DFT results

According to r2SCAN+rVV10, orthorhombic NiSi [Pnma] has a shear elastic modulus of 95 GPa and a tensile modulus of 242 GPa. Measurements on NiSi (Pnma) find a Young's modulus of 132 GPa (average in polycrystalline thin film).

At the r2SCAN+rVV10 level, AcCClN₂ [P2₁/m] shows a shear elastic modulus of 37 GPa and a tensile modulus of 97 GPa.

At the r2SCAN+U level, Bi₁₆Ni₇O₄₈Sr [C2/m] shows a shear elastic modulus of 61 GPa and a tensile modulus of 160 GPa.

At the DFT (r2SCAN) level, α-BaCu₂Se₂ shows a shear elastic modulus of 31 GPa and a tensile modulus of 79 GPa.

According to DFT (r2SCAN), Cu₂HfSi₂ [I4/mmm] has a shear elastic modulus of 71 GPa and a tensile modulus of 186 GPa.

At the DFT (r2SCAN) level, Ta5As4 [I4/m] shows a shear elastic modulus of 80 GPa and a tensile modulus of 200 GPa.

At the DFT (r2SCAN) level, Ni₃Sn [Pmmn] shows a shear elastic modulus of 67 GPa and a tensile modulus of 179 GPa.

According to DFT (LDA), GaNi₃Pt₄ [I4/mmm] has a shear elastic modulus of 92 GPa and a tensile modulus of 247 GPa.

According to DFT (r2SCAN), ordered Sr₀.₅Ca₀.₅Zn [Pmc2₁] has a shear elastic modulus of 12 GPa and a tensile modulus of 33 GPa.

According to DFT (r2SCAN), Zr6FeTe2 [P-62m] has a shear elastic modulus of 60 GPa and a tensile modulus of 153 GPa.

According to DFT (r2SCAN), Cu₂La₃Si₃ [Cmcm] has a shear elastic modulus of 38 GPa and a tensile modulus of 97 GPa.

According to DFT (r2SCAN), MgOSc₂ [R3̄m] has a shear elastic modulus of 42 GPa and a tensile modulus of 108 GPa.

At the r2SCAN+rVV10 level, Sc₅Te [P4/mmm] shows a shear elastic modulus of 44 GPa and a tensile modulus of 108 GPa.

According to DFT (r2SCAN), CsDyO2 [P63/mmc] has a shear elastic modulus of 45 GPa and a tensile modulus of 115 GPa.

According to r2SCAN+rVV10, ordered Mg₀.₅Zn₀.₅O [I4̄2d] has a shear elastic modulus of 44 GPa and a tensile modulus of 120 GPa.

At the DFT (r2SCAN) level, LaRuIn5 [P4/mmm] shows a shear elastic modulus of 43 GPa and a tensile modulus of 109 GPa.